Computed values

corundum-type gallia / DFT-PBEsol / ΔH_f: -1.9 eV per atom; vs lab value: Ga2O3 (C2/m): formation enthalpy -1080 kJ/mol (298 K)
NaBaSb in F-43m / PET-OMat-S (machine-learned potential) / ΔH_f: -0.8 eV per atom
Ti3Se3S2Te in P1 / rev-vdW-DF2 (remark: doubtful: it includes the strain energy of another functional's geometry) / ΔH_f: -1.2 eV per atom
Au7Pt in Fm-3m / DFT-PBEsol / ΔH_f: 0.0 eV per atom
Mg3Mn2HgSe6 in P3m1 / DFT (r2SCAN) (remark: not the ground state) / ΔH_f: -1.1 eV per atom
BeMg3O4 in I-42m / MS-PBEl / ΔH_f: -2.6 eV per atom
Ge3SeTe2 in Immm / PET-OMAD-S (machine-learned potential) / ΔH_f: -0.1 eV per atom
NaLaTe2 in R-3m / hybrid DFT (HSE06) / ΔH_f: -1.6 eV per atom
Ti2RuAl in Immm / hybrid DFT (HSE06) / ΔH_f: -0.6 eV per atom
Sn2F3Cl in Cmcm / r2SCAN+SOC / ΔH_f: -2.1 eV per atom
Mo2AlC in R-3m / hybrid DFT (HSE06) / ΔH_f: -0.1 eV per atom
Ta2NbAl9 in Fmmm / DFT (LDA) (remark: doubtful: it includes the strain energy of another functional's geometry) / ΔH_f: -0.4 eV per atom